Calculated properties

With r2SCAN meta-GGA, we obtain for a (001)-oriented surface of monoclinic AlV₃O₉ (C2/c) a surface formation energy of 0.60 J m-2.
With r2SCAN+U+rVV10, we obtain for a (100)-oriented surface of orthorhombic FeO(NO₃) (Pna2₁) a surface formation energy of 0.26 J m-2.
Calculations on a (001)-oriented surface of tetragonal Ti₄TaC₅ (I4/m) with r2SCAN meta-GGA yield a surface formation energy of 1.71 J m-2.
With r2SCAN+U+rVV10, we obtain for a (001)-oriented surface of monoclinic HfV₂O₆ (C2/m) a surface formation energy of 0.82 J m-2.
With r2SCAN meta-GGA, we obtain for a (202̄1)-oriented surface of hexagonal Na₃PtAu₂Sn₃ (P6̄2m) a surface formation energy of 0.61 J m-2.
Calculations on a (111)-oriented surface of half-Heusler HfIrBi (F4̄3m) with r2SCAN meta-GGA yield a surface formation energy of 1.61 J m-2.
With r2SCAN meta-GGA, we obtain for a (101̄1)-oriented surface of hexagonal CaO (P6₃/mmc) a surface formation energy of 1.19 J m-2. In experiments on CaO (Fm-3m), the mean surface energy is 1.31 J/m² (296 K, total surface energy, heat of solution).
Calculations on a (001)-oriented surface of monoclinic SiO₂ (C2/m) with r2SCAN meta-GGA yield a surface formation energy of 0.03 J m-2. As measured, SiO2 (amorphous) has a mean surface energy of 0.26 J/m² (296 K, total surface energy, anhydrous, heat of solution).
With r2SCAN meta-GGA, we obtain for a (0001)-oriented surface of trigonal Sr₂SnSe₃ (P3̄m1) a surface formation energy of 0.21 J m-2.
With r2SCAN meta-GGA, we obtain for a (100)-oriented surface of tetragonal NaThPd₆ (P4/mmm) a surface formation energy of 1.20 J m-2.
Calculations on a (010)-oriented surface of triclinic Zn₂Sn₃Ta₂O₁₃ (P1̄) with r2SCAN meta-GGA yield a surface formation energy of 1.27 J m-2.
With r2SCAN meta-GGA, we obtain for the (310) surface of Th3Pd3Sb4 (I-43d) (remark: may be polar) a surface formation energy of 1.30 J m-2.
With r2SCAN meta-GGA, we obtain for a (111)-oriented surface of orthorhombic Pt₄AlSnGe₂ (Cmc2₁) a surface formation energy of 1.26 J m-2.
Calculations on a (001)-oriented surface of tetragonal Ba₂LuGaSnO₃ (P4/nmm) with r2SCAN meta-GGA yield a surface formation energy of 0.76 J m-2.
Calculations on the (100) surface of KBa14GdSc16O40 (Pm) with r2SCAN meta-GGA yield a surface formation energy of 1.05 J m-2.
Calculations on a (112̄0)-oriented surface of hexagonal Tl₄AlBr₃Cl₄ (P6₃) with r2SCAN+rVV10 yield a surface formation energy of 0.17 J m-2.
Calculations on a (101)-oriented surface of orthorhombic ZrWMo (Imma) with DFT (PBEsol) yield a surface formation energy of 3.22 J m-2.
With r2SCAN meta-GGA, we obtain for the (010) surface of NbGaSi (Cmcm) a surface formation energy of 1.82 J m-2.
Calculations on the (201) surface of Cs2PdI4 (P4/mmm) with r2SCAN+rVV10 yield a surface formation energy of 0.22 J m-2.
With r2SCAN meta-GGA, we obtain for a (101̄4)-oriented surface of rhombohedral Ba₂BiTaO₆ (remark: perhaps lowered by a distortion) a surface formation energy of 0.56 J m-2.
Calculations on a (201)-oriented surface of monoclinic Zn₁₂As₇Te₂ (C2/m) with r2SCAN meta-GGA yield a surface formation energy of 0.33 J m-2.
Calculations on the (10-10) surface of MgTa5N6 (P63/mmc) with r2SCAN meta-GGA yield a surface formation energy of 2.52 J m-2.
Calculations on a (001)-oriented surface of tetragonal AgIn₂AlSb₂Te₂ (P4̄m2) with r2SCAN+rVV10 yield a surface formation energy of 0.30 J m-2.
Calculations on the (001) surface of NaLa2Sb2TeSeI (P4/nmm) with r2SCAN+rVV10 yield a surface formation energy of 0.20 J m-2.